We ran HSE06 on Ge on Si's site next to interstitial O in α-quartz SiO2 (P3221) (in its lowest form at each charge) (remark: not checked against measurements) and found that its relaxation volume of the defect with charge -2, electron chemical potential at the VBM is 35.5 Å^3, its relaxation volume in charge state -2 with the Fermi level at the conduction band minimum is 1.8 Å^3, its ∂E^f/∂ε_biax, (001) plane, tensile ε > 0, q = -2, E_F = VBM is -191 meV/%, its rate of change of the formation energy with uniaxial-stress tensile strain along [100], q = -2, Fermi energy at the valence band edge, lowest value over orientations is -108 meV/% and its maximum strain derivative of the defect formation energy over orientations, uniaxial tension along [100], charge state -2, Fermi level at the VBM is -79 meV/%. When Mg on Al's site next to Si on Al's site in α-Al2O3 (R-3c) (in its lowest form at each charge) is calculated with HSEsol (remark: not checked against measurements), the relaxation volume of the defect with charge +1, electron chemical potential at the VBM is 2.4 Å^3 and the relaxation volume in charge state +1 with the Fermi level at the conduction band minimum is 10.4 Å^3. We ran HSE06 on the S-Fe pair (S(O)–Fe(Ga)) in beta-Ga₂O₃ (C2/m) (in its lowest form at each charge) (remark: not checked against measurements) and found that its relaxation volume of the defect with charge +2, electron chemical potential at the VBM is 12.2 Å^3 and its relaxation volume in charge state +2 with the Fermi level at the conduction band minimum is 27.0 Å^3. When a substitutional Cr impurity at the Zn site in zinc-blende ZnS (F4̄3m) (in its lowest form at each charge) is calculated with HSE06 (remark: not checked against measurements), the relaxation volume of the defect with charge +1, electron chemical potential at the VBM is 3.6 Å^3, the relaxation volume in charge state +1 with the Fermi level at the conduction band minimum is 13.7 Å^3, the biaxial strain coefficient of the defect formation energy ((001) plane, tensile positive), lowest value over all orientations, charge state +1, Fermi energy at the valence-band edge is -42 meV/%, the largest (most positive) strain derivative of the formation energy among defect orientations, (001) biaxial tension, charge state +1, Fermi level at the valence band maximum is 0 meV/%, the rate of change of the formation energy with uniaxial-stress tensile strain along [110], q = +1, Fermi energy at the valence band edge, lowest value over orientations is -43 meV/% and the maximum strain derivative of the defect formation energy over orientations, uniaxial tension along [110], charge state +1, Fermi level at the VBM is 0 meV/%. We ran HSE06 on La on Hf's site next to Sn on Hf's site in monoclinic HfO2 (P21/c) (in its lowest form at each charge) (remark: not checked against measurements) and found that its relaxation volume of the defect with charge -1, electron chemical potential at the VBM is 15.6 Å^3, its relaxation volume in charge state -1 with the Fermi level at the conduction band minimum is 15.5 Å^3, its ∂E^f/∂ε_biax, (001) plane, tensile ε > 0, q = -1, E_F = VBM is -242 meV/% and its slope of defect formation energy vs. tensile strain, uniaxial stress along [100], charge -1, Fermi level at the valence band edge is -130 meV/%. When a single additional Cl atom in ZrSi₂ (Cmcm) (having taken the site of one Si, which it pushed off) is calculated with r2SCAN (remark: a host atom left its site as it relaxed; another form has nearly the same energy), the relaxation volume in a 216-site supercell is 24.3 Å^3, the minimum interatomic distance between the defect atom and Zr is 2.44 angstrom and the net atomic charge of the Cl defect atom from Bader analysis is -0.80 e. When the Ge-Ge pair (Ge(La)–Ge(La)) in hexagonal La₂O₃ (in its lowest form at each charge) is calculated with HSE06 (remark: not checked against measurements), the Ω_rel at q = 0 is -3.8 Å^3, the dE_f/dε for biaxial strain in the (001) plane, tension positive, q = 0 is 292 meV/%, the minimum ∂E_form/∂ε over orientations, uniaxial tension along [100] with lateral relaxation, charge state 0 is 20 meV/% and the strain derivative of the defect formation energy for uniaxial stress along [100] (tensile strain positive), charge state 0, maximum over defect orientations is 64 meV/%. When Zn on Ga's site next to interstitial H in zinc-blende GaAs (F-43m) (in its lowest form at each charge) is calculated with r2SCAN, the Ω_rel at q = 0 is 9.6 Å^3, the dE_f/dε for biaxial strain in the (001) plane, tension positive, q = 0 is -50 meV/%, the minimum ∂E_form/∂ε over orientations, uniaxial tension along [110] with lateral relaxation, charge state 0 is -31 meV/% and the strain derivative of the defect formation energy for uniaxial stress along [110] (tensile strain positive), charge state 0, maximum over defect orientations is -18 meV/%. We ran HSE06 on Li on Mg's site next to Li on Mg's site in MgO (Fm-3m) (in its lowest form at each charge) (remark: not checked against measurements) and found that its relaxation volume of the defect with charge -1, electron chemical potential at the VBM is 0.8 Å^3 and its relaxation volume in charge state -1 with the Fermi level at the conduction band minimum is -9.5 Å^3. We ran r2SCAN on the vacancy-F pair (V(O)–F(O)) in zircon (ZrSiO₄) (in its lowest form at each charge) (remark: not checked against measurements) and found that its relaxation volume of the defect with charge -1, electron chemical potential at the VBM is 0.0 Å^3, its relaxation volume in charge state -1 with the Fermi level at the conduction band minimum is -4.4 Å^3, its ∂E^f/∂ε_biax, (001) plane, tensile ε > 0, q = -1, E_F = VBM is -13 meV/%, its rate of change of the formation energy with uniaxial-stress tensile strain along [100], q = -1, Fermi energy at the valence band edge, lowest value over orientations is -27 meV/% and its maximum strain derivative of the defect formation energy over orientations, uniaxial tension along [100], charge state -1, Fermi level at the VBM is 15 meV/%. We ran r2SCAN on interstitial Cl diffusion in MoSi₂ (I4/mmm) (on the way Cl takes a site of Si and pushes that atom out, at the highest saddle for diffusion within the (001) plane, Cl next to 3 Si and 3 Mo, host Si displaced off the lattice sites) (remark: rough, from a coarse k-mesh) and found that its V_rel is 25.5 Å^3. When Cl bound to the Hf vacancy in HfN (Fm3̄m) (Cl next to 6 N and 4 Hf) is calculated with r2SCAN (remark: rough, from a coarse k-mesh), the V_rel is 8.5 Å^3.